Compound, Symmetry, System, Functional, Result
Ga₃P₂As, "Cm, no. 8", -, PBEsol+D3, hole mass (harmonic mean over directions) 0.193 m_e
cobalt dioxide (CoO₂), -, "nanosheet, double layer, interlayer rotation 180°, O at the Co top site", LDA+U, largest spin moment on one atom 1.084 μB
WReSe₄, "P6̄m2, no. 187", -, PBE+D3(BJ), density 9.762 g/cm³; mean distance to the nearest neighbour 2.529 Å; lattice constant a 3.257 Å; lattice constant c 12.70 Å; mean distance from Re to its 6 nearest neighbours 2.526 Å
Li₂CuAgF₄, "P3̄m1, no. 164", 2/2 superlattice, PET-MAD-S 1.6 (machine-learned potential), volume 10.2 Å³/atom